DFT-r2SCAN gives orthorhombic CoNiAgIr [Pmm2, No. 25] (uniaxial strain ∥ [010]: -1%) a lowest optical phonon at the zone centre (negative if imaginary) of 88.74 cm⁻¹.
DFT-r2SCAN gives tetragonal Ga4CO4 [I-4, No. 82] a lowest optical phonon at the zone centre (negative if imaginary) of 157.9 cm⁻¹, a mean electronic relative permittivity of 4.088, a long-wavelength refractive index (mean over directions) of 2.022 and a birefringence (extraordinary less ordinary index) of 0.043.
DFT-r2SCAN gives rhombohedral Mg2Zn5S7 [R3m, No. 160] a lowest optical phonon at the zone centre (negative if imaginary) of 32.09 cm⁻¹.
DFT-PBEsol gives triclinic ordered BaTeSe0.5S0.5 [P1, No. 1] (ε_biax = +1.2% in the (001) plane) a lowest optical phonon at the zone centre (negative if imaginary) of 30.43 cm⁻¹.
PET-OMAD-S (machine-learned potential) predicts that tetragonal Mg3Cu2Tl [P4/mmm, No. 123] has a lowest optical phonon at the zone centre (negative if imaginary) of 48.98 cm⁻¹.
DFT-PBEsol predicts that monoclinic CuCdAlS3 [Cm, No. 8] (ε_biax = -1% in the (001) plane) has a lowest optical phonon at the zone centre (negative if imaginary) of 57.43 cm⁻¹.
DFT-r2SCAN predicts that cubic Mo3Ir [Pm-3n, No. 223] (uniaxial strain ∥ [111]: +2%) has a lowest optical phonon at the zone centre (negative if imaginary) of 80.71 cm⁻¹.
DFT-PBEsol predicts that cubic NiCuTe [F-43m, No. 216] (5 GPa) has a lowest optical phonon at the zone centre (negative if imaginary) of 140.8 cm⁻¹.
DFT-r2SCAN gives orthorhombic ordered Cd0.5Mg0.5S0.5Te0.5 [Pmm2, No. 25] (-2.25% biaxial strain in (100), no Poisson relaxation) a lowest optical phonon at the zone centre (negative if imaginary) of 51.34 cm⁻¹, a mean electronic relative permittivity of 5.447 and a long-wavelength refractive index (mean over directions) of 2.334.
PET-MAD-S 1.6 (machine-learned potential) predicts that monoclinic MgCu2SiSeTe3 [Cm, No. 8] (ε_biax = +0.75% in the (001) plane) has a lowest optical phonon at the zone centre (negative if imaginary) of 55.30 cm⁻¹.
DFT-PBEsol predicts that cubic NaTaF6 [Fm-3m, No. 225] has a lowest optical phonon at the zone centre (negative if imaginary) of 21.51 cm⁻¹, a mean electronic relative permittivity of 1.850, a long-wavelength refractive index (mean over directions) of 1.360 and a birefringence (extraordinary less ordinary index) of 0.000.
DFT-PBEsol predicts that cubic RbMgCl3 [Pm-3m, No. 221] (ε_biax = +1% in the (110) plane) has a lowest optical phonon at the zone centre (negative if imaginary) of 61.29 cm⁻¹, a mean electronic relative permittivity of 2.899 and a long-wavelength refractive index (mean over directions) of 1.703.
DFT-PBEsol gives orthorhombic Nb2PdSi2 [Immm, No. 71] (uniaxial strain ∥ [100]: -0.75%) a lowest optical phonon at the zone centre (negative if imaginary) of 107.1 cm⁻¹.
DFT-r2SCAN predicts that monoclinic Sc3Se2S2 [C2/m, No. 12] (ε_biax = +1% in the (001) plane) has a lowest optical phonon at the zone centre (negative if imaginary) of 102.6 cm⁻¹.
DFT-r2SCAN gives tetragonal AlB4N5 [I-4, No. 82] (4 GPa) a lowest optical phonon at the zone centre (negative if imaginary) of 468.8 cm⁻¹, a mean lattice thermal conductivity at 300 K of 189.5 W/(m K), a lattice thermal conductivity across the c axis at 300 K of 189.9 W/(m K), a lattice thermal conductivity along the c axis at 300 K of 188.8 W/(m K) and a mean lattice thermal conductivity at 300 K with a single isotope of each element of 206.2 W/(m K).
PET-OMAD-S+D3(BJ) (machine-learned potential) gives trigonal ordered LiBa0.5Sr0.5Sb [P-3m1, No. 164] a lowest optical phonon at the zone centre (negative if imaginary) of 74.96 cm⁻¹.